First-principles data

[PET-MAD corrected by r2SCAN] tetragonal LaVO4, temperature: 1200: thermal expansion anisotropy (α_max − α_min along the cell axes) from 300 K to 1200 K in MD with a DFT-corrected potential = 7.1 ppm/K, magnitude of the mean linear thermal expansion coefficient from 300 to 1200 K = 5.7 ppm/K